Q: What does PET-OMat-S (machine-learned potential) give for Pt3Au2Cu4 (C2/m)?
A: The arithmetic mean of the Voigt and Reuss shear moduli is 47.59 GPa, the VRH Young's modulus is 130.7 GPa, the Hill-averaged Poisson ratio is 0.373, the longitudinal acoustic velocity (polycrystalline average) is 3.875 km/s, the transverse sound velocity v_t of the polycrystalline aggregate is 1.743 km/s and the elastic Debye temperature θ_D is 239.8 K.

Task: estimate the PET-OMat-S+D3(BJ) (machine-learned potential) result for Mg2Ge2SbAs3 (C2).
Answer: arithmetic mean of the Voigt and Reuss shear moduli 22.54 GPa, VRH Young's modulus 59.10 GPa, maximum phonon frequency at Γ (simulation cell) 298.8 cm-1, excess enthalpy over a mechanical mixture of I-42d MgGeAs2 and I-42d MgGeSb2 8.329 meV/atom, Hill-averaged Poisson ratio 0.311 and longitudinal acoustic velocity (polycrystalline average) 4.368 km/s

Q: What does PET-OMAD-S (machine-learned potential) give for YPdAs (Pnma)?
A: The arithmetic mean of the Voigt and Reuss shear moduli is 54.02 GPa, the VRH Young's modulus is 139.3 GPa, the Hill-averaged Poisson ratio is 0.289, the longitudinal acoustic velocity (polycrystalline average) is 4.770 km/s, the transverse sound velocity v_t of the polycrystalline aggregate is 2.596 km/s and the elastic Debye temperature θ_D is 325.1 K.

Q: What does MACE-MPA-0 (machine-learned potential) give for In3GaAs4 (Pm-3m)?
A: The arithmetic mean of the Voigt and Reuss shear moduli is 28.20 GPa, the VRH Young's modulus is 73.99 GPa, the Hill-averaged Poisson ratio is 0.312, the longitudinal acoustic velocity (polycrystalline average) is 3.954 km/s, the transverse sound velocity v_t of the polycrystalline aggregate is 2.067 km/s and the elastic Debye temperature θ_D is 244.0 K.

Task: estimate the GGA-PBEsol result for LaCuO3 (Pbcm).
Answer: arithmetic mean of the Voigt and Reuss shear moduli 53.76 GPa, VRH Young's modulus 141.2 GPa, Hill-averaged Poisson ratio 0.314, longitudinal acoustic velocity (polycrystalline average) 5.693 km/s and transverse sound velocity v_t of the polycrystalline aggregate 2.967 km/s

Task: estimate the PET-MAD-S 1.6 (machine-learned potential) result for Sr2CuGa (R3m).
Answer: arithmetic mean of the Voigt and Reuss shear moduli 14.91 GPa, VRH Young's modulus 38.01 GPa, elastic stiffness coefficient c11 50.78 GPa, elastic stiffness coefficient c12 20.11 GPa, elastic stiffness coefficient c13 15.97 GPa and elastic stiffness coefficient c33 47.55 GPa

Task: estimate the SevenNet-0 (machine-learned potential) result for Ba6NO3F2 (C2/m).
Answer: arithmetic mean of the Voigt and Reuss shear moduli 22.66 GPa, VRH Young's modulus 59.21 GPa, Hill-averaged Poisson ratio 0.307, longitudinal acoustic velocity (polycrystalline average) 3.848 km/s, transverse sound velocity v_t of the polycrystalline aggregate 2.032 km/s and elastic Debye temperature θ_D 236.8 K

Q: What does r2SCAN meta-GGA give for MgCd3S2Te2 (Cm)?
A: The arithmetic mean of the Voigt and Reuss shear moduli is 16.01 GPa, the VRH Young's modulus is 43.26 GPa, the Hill-averaged Poisson ratio is 0.351, the longitudinal acoustic velocity (polycrystalline average) is 3.799 km/s, the transverse sound velocity v_t of the polycrystalline aggregate is 1.819 km/s and the elastic Debye temperature θ_D is 197.7 K.

Q: What does GGA-PBEsol give for Mo2RuTe4 (P-1)?
A: The arithmetic mean of the Voigt and Reuss shear moduli is 24.79 GPa, the VRH Young's modulus is 62.78 GPa, the Hill-averaged Poisson ratio is 0.266, the longitudinal acoustic velocity (polycrystalline average) is 3.157 km/s, the transverse sound velocity v_t of the polycrystalline aggregate is 1.783 km/s and the elastic Debye temperature θ_D is 203.5 K.

Q: What does SevenNet-0 (machine-learned potential) give for Fe3Ga2SiGe3 (Cmcm)?
A: The arithmetic mean of the Voigt and Reuss shear moduli is 25.87 GPa, the VRH Young's modulus is 72.15 GPa, the maximum phonon frequency at Γ (simulation cell) is 370.2 cm-1, the excess enthalpy over a mechanical mixture of Cmcm Fe3Ga2Si4 and Cmcm Fe3Ga2Ge4 is -8.369 meV/atom, the Hill-averaged Poisson ratio is 0.394 and the longitudinal acoustic velocity (polycrystalline average) is 4.489 km/s.

Q: What does PET-OMAD-S (machine-learned potential) give for La4PdPSe2 (P2/m)?
A: The arithmetic mean of the Voigt and Reuss shear moduli is 14.39 GPa, the VRH Young's modulus is 40.28 GPa, the maximum phonon frequency at Γ (simulation cell) is 242.9 cm-1, the Hill-averaged Poisson ratio is 0.400, the longitudinal acoustic velocity (polycrystalline average) is 3.646 km/s and the transverse sound velocity v_t of the polycrystalline aggregate is 1.489 km/s.

Task: estimate the PET-MAD-S 1.6 (machine-learned potential) result for Ag3PSe4 (Pmn2_1).
Answer: arithmetic mean of the Voigt and Reuss shear moduli 13.10 GPa, VRH Young's modulus 35.51 GPa, Hill-averaged Poisson ratio 0.355, longitudinal acoustic velocity (polycrystalline average) 3.195 km/s, transverse sound velocity v_t of the polycrystalline aggregate 1.513 km/s and elastic Debye temperature θ_D 174.9 K